{"formula": "Mg2 O4 Zr1", "sg": "C2/m, no. 12", "case": "interstitial Ni atom", "xc": "r2SCAN, against HSE06's band edges", "defect's donor level, below the conduction-band bottom [eV]": 0.74, "defect's acceptor level, above the valence-band top [eV]": 4.86, "defect's deepest level, from the nearer band edge [eV]": 2.54}
{"formula": "Mn2Fe4GeSi", "sg": "R-3m", "case": "(11-20) surface", "xc": "DFT (r2SCAN)", "adsorption energy of O by r2SCAN [eV]": -1.573}
{"formula": "Au1 Cu3 In4 Te8", "sg": "P1, no. 1", "xc": "r2SCAN+rVV10", "magnetic moment [μB per atom]": 0.00}
{"formula": "Ag1 As1 Pt1 S2", "sg": "Cmc2_1, no. 36", "xc": "DFT (r2SCAN)", "bulk modulus [GPa]": 102}
{"formula": "As2 Mo1 Ti1", "sg": "Pmc2_1, no. 26", "xc": "DFT (r2SCAN)", "bulk modulus [GPa]": 143}
{"formula": "Pb1 Po2", "sg": "I4/mcm, no. 140", "xc": "r2SCAN+rVV10", "magnetic moment [μB per atom]": 0.00}
{"formula": "B1 Ru1 Ta1", "sg": "Pmma, no. 51", "xc": "r2SCAN+rVV10", "magnetic moment [μB per atom]": 0.00}
{"formula": "cotunnite-type PbF2", "xc": "HSE06+D3", "formation energy [eV per atom]": -2.38, "measured": "formation enthalpy = -677 kJ/mol (orthorhombic)"}
{"formula": "Ga4 Lu1 Ni1 (112) surface", "sg": "Cmcm, no. 63", "xc": "RPBE", "adsorption energy of whole CO2 in RPBE [eV]": -0.39}
{"formula": "Au3 Zr2", "sg": "P4/nmm, no. 129", "xc": "DFT (r2SCAN)", "bulk modulus [GPa]": 151}
{"formula": "BaLa2PtO5", "sg": "P4/mbm", "xc": "a search for hops corrected in HSE06 (with a learned potential, which alone relaxed some or all structures)", "migration barrier for interstitial Cu along the easiest path, by HSE06 [eV]": 0.801}
{"formula": "orthorhombic-I HfO2", "sg": "Pbca", "xc": "a fit to the RPA's screening (on r2SCAN's bands)", "inverse range of the screening [Å⁻¹]": 1.50}